{"compound": "Ti2NbMg", "space_group": "P4/mmm", "method": "r²SCAN+D3(BJ)-ATM", "formation enthalpy [eV atom⁻¹]": 0.10}